Within BEEF-vdW, CsLiGeF6 (space group P312) (-3% biaxial strain in the (0001) plane) is found to have an energy relative to the unstrained structure of 6.683 meV/atom and an avg. in-plane stress (+ = tension) of -1.776 GPa.
Cu8Ir (space group I4/mmm, tetragonal) (-0.75% [110] uniaxial strain) was studied in PET-MAD-S 1.6 (machine-learned potential), where its energy relative to the unstrained structure equals 0.163 meV/atom and its tension-positive uniaxial stress equals -0.590 GPa.
zinc blende CdSe (-2% isotropic strain within the (110) plane) was studied in r²SCAN, where its energy relative to the unstrained structure equals 5.423 meV/atom and its avg. in-plane stress (+ = tension) equals -1.490 GPa.
Within r²SCAN, ordered ScTe0.5Se1.5 (space group P1, triclinic) (-1.5% isotropic strain within the (010) plane) is found to have an energy relative to the unstrained structure of 2.687 meV/atom and an avg. in-plane stress (+ = tension) of -1.118 GPa.
Within r2SCAN+rVV10, ZnO (space group F-43m) (-1.6% uniaxial strain along [110]) is found to have an energy relative to the unstrained structure of 1.042 meV/atom and a tension-positive uniaxial stress of -1.690 GPa.
CdCl6KSb (space group P312, trigonal) (-3% isotropic strain within the (0001) plane) was studied in GGA-PBEsol, where its energy relative to the unstrained structure equals 5.307 meV/atom and its avg. in-plane stress (+ = tension) equals -0.904 GPa.
Within LDA, 4H-SiC (space group P63mc) (-2.4% biaxial strain in the (0001) plane) is found to have an energy relative to the unstrained structure of 23.86 meV/atom and an avg. in-plane stress (+ = tension) of -16.28 GPa.
Rh5Ta3 (space group Cmmm, orthorhombic) (-1.6% isotropic strain within the (001) plane) was studied in MACE-MPA-0 (machine-learned potential), where its energy relative to the unstrained structure equals 7.091 meV/atom and its avg. in-plane stress (+ = tension) equals -4.736 GPa.